Crystal & System & Method & Remark & Energy of the most energetic H recoil in the target [eV] \\
\hline
amorphous SiO2 with 1.4 free OH per nm² & one impact of a neutral 50 eV Ar atom, incident at 30° from the normal, on a line that passes 1.65 Å from O 0.6 Å below the top and 1.90 Å from Si 1.2 Å below the top, slab at 0 K & r²SCAN molecular dynamics & one trajectory, not a mean; a learned potential made the glass & 0.35 \\